First-principles data

B1 magnesium oxide, (001) face, 10.5 Å film; PBE+D2; calculated minimum vertical band gap 3.662 eV [expt.: bulk MgO (rock-salt, Fm-3m): band gap 7.8 eV (approximate)]
tetragonal SnTiBa2O6 in P4/mmm, No. 123; MACE-MPA-0 (machine-learned potential); ΔH_f -2.77 eV atom⁻¹
monoclinic CdZn5Mg2O8 in Pm, No. 6; r²SCAN; harmonic mean of the directional hole effective masses 0.712 m₀; enthalpy of mixing ΔH_mix from the Pm end members MgZn3O4 and MgCd3O4 14.25 meV per atom
hexagonal manganese antimonide (MnSb) in P63/mmc, No. 194, (10-10) face, 13.8 Å film; vdW-DF2; magnetic moment 1.56 μB/atom
monoclinic GaScY2N4 in Cm, No. 8, (010) face, 4.9 Å film; GGA-PBEsol; work function Φ 3.78 eV
tin disulfide (SnS2), neutral sulfur on the tin site (SSn) in a sheet, 36-atom cell, Sn-rich; r²SCAN (remark: doubtful: it includes the strain energy of another functional's geometry); E_form 4.13 eV
rhombohedral ZnBe3S2Te2 in R3m, No. 160, (11-20) face, 5.8 Å film; vdW-DF-cx (remark: doubtful: it includes the strain energy of another functional's geometry); surface energy per unit area 0.68 J/m2
triclinic Ga2InAl5P6As2 in P1, No. 1; GGA-PBEsol (remark: doubtful); electron effective mass m* 0.26 m₀
orthorhombic ordered Sn0.25Si0.25Ge0.5 in Pmn21, No. 31, (100) face, 4.1 Å film, hydrogen-capped; r²SCAN; E_surf with the bulk solid and H2 molecules as reference states 0.288 J/m2
monoclinic ordered Zr0.5Hf0.5O2 in P21/m, No. 11, yttrium substituting for zirconium (YZr), 1 in 4; GGA-PBE; total spin moment m_s of the cell 1 μB; largest atomic spin magnetic moment 0.497 μB
orthorhombic MoW2NbSe8 in Pmm2, No. 25, neutral tungsten vacancy (VW) (site 1 of 2), 24-atom cell; GGA-PBEsol; electronic density of states near the Fermi level (within about 0.4 eV) 0.606 states/eV per atom
monoclinic VTa3O10 in Pm, No. 6, nitrogen substituting for oxygen (N_{O}) (site 6 of 10), 5% N; r²SCAN; total spin moment m_s of the cell 1 μB; largest atomic spin magnetic moment 0.565 μB